DFT results

Within a study of an altermagnet's splitting in HSE06 (with r2SCAN+U's k-mesh correction), CoMoO(PO4) (Pnma) (remark: from a coarse k-mesh) is found to have an average altermagnetic spin splitting (HSE06) of 0.010 eV. double perovskite LiLa$_{2}$MoO$_{6}$ was studied in a test of r2SCAN's magnetic order (no splitting calculated), where its average altermagnetic spin splitting (HSE06) equals 0.000 eV.